{"formula": "orthorhombic In2GaSb2As", "sg": "Imm2", "xc": "PBEsol", "B0 [GPa]": 49}
{"formula": "rhombohedral Hf2CN", "sg": "R-3m", "xc": "PBE", "average volume per atom [Å^3/atom]": 12.2}
{"formula": "SnGe2Te3", "sg": "Cm", "xc": "PET-OMat-S (machine-learned potential)", "average volume per atom [Å^3/atom]": 30.4}
{"formula": "cubic ordered NaBr0.75Cl0.25", "sg": "Pm-3m", "xc": "LDA (VWN)", "harmonic average of the effective mass of holes over crystal directions [m₀]": 0.974}